Calculations on La₄NiMn₃O₁₂ (R3̄) with r2SCAN+U fit to orders yield a magnon band width W_mag (fit to spin configurations) of 245 meV, a Curie-Weiss temperature from energy mapping of 753 K, a MFA Curie temperature from a fit to different magnetic orderings of 782 K and a D_sw (energy-mapping method) of 160 meV Å².